crystal  space group  system  functional  remark  result  experiment
orthorhombic Nb₃CN₂ (010)  No. 71  6.6-Å-thick slab  PBEsol  -  average DOS within approximately ±0.2 eV of the Fermi level 0.610 states/eV per atom  -
cubic InAgLi₂ (110)  No. 216  11.5-Å-thick slab  WC  -  average DOS within approximately ±0.2 eV of the Fermi level 0.412 states/eV per atom  -
MgMnGe  -  (001) film, about 13 Å thick, with Ga for the outermost Mg  PBE  doubtful  average DOS within approximately ±0.2 eV of the Fermi level 0.585 states/eV per atom; degree of spin polarisation around E_F -17.23 %  -
B19 IrMo (110)  -  10.6-Å-thick slab  r2SCAN  -  average DOS within approximately ±0.2 eV of the Fermi level 0.830 states/eV per atom  -
hafnium carbide (HfC)  -  (001) film, thickness of about 12 Å, with substitution of the outermost Hf by V  PBEsol  doubtful  average DOS within approximately ±0.2 eV of the Fermi level 0.255 states/eV per atom  -
Au  Fm-3m  (111) surface, 11.8 Å film  PBEsol  -  average DOS within approximately ±0.2 eV of the Fermi level 0.307 states/eV per atom  -
Zr3CN2  Immm  -  PBE  -  average DOS within approximately ±0.2 eV of the Fermi level 0.294 states/eV per atom  -
CrTe  Fm-3m  -  BLYP  -  average DOS within approximately ±0.2 eV of the Fermi level 0.449 states/eV per atom; mean Fermi velocity ⟨v_F⟩ 6.793 10⁵ m/s; degree of spin polarisation around E_F 85.38 %; largest single-site spin moment (m_max) 3.715 μB  CrTe (NiAs type, P63/mmc): ordered moment 2.45 μB (for Cr)
rhombohedral TlErSeTe  No. 160  -  PBE  doubtful  average DOS within approximately ±0.2 eV of the Fermi level 1.475 states/eV per atom; degree of spin polarisation around E_F -82.71 %  -
tetragonal MoWGe₂Si₂ (110)  No. 99  9.3-Å-thick slab  PBEsol  doubtful  average DOS within approximately ±0.2 eV of the Fermi level 0.562 states/eV per atom  -
orthorhombic SnAgAu₂ (110)  No. 63  10.2-Å-thick slab  PBEsol  doubtful  average DOS within approximately ±0.2 eV of the Fermi level 0.300 states/eV per atom  -
rutile vanadium dioxide  No. 136  -  PBE+U  -  average DOS within approximately ±0.2 eV of the Fermi level 0.668 states/eV per atom; degree of spin polarisation around E_F 100 %; largest single-site spin moment (m_max) 1.197 μB  -